Q: What does HSE06 on r2SCAN geometries give for an O atom (bonded to 2 In, 1 Ga and 1 Zn; 3.03 Å from the defect) at an O vacancy holding two H (charge +2; as one H on metal and a hydroxyl; the missing O was bonded to 2 In and 1 Ga; nearest metals Ga at 1.9 Å, In at 2.0 Å, In at 2.3 Å, Ga at 3.3 Å and Zn at 3.6 Å) in amorphous InGaZnO$_4$ quenched at 3 K/ps (remark: such values missed their lab check; a learned potential made the glass; the sign means little, as η is near 1)?
A: The electric quadrupole coupling constant C_Q of the O-17 nucleus is -2.64 MHz.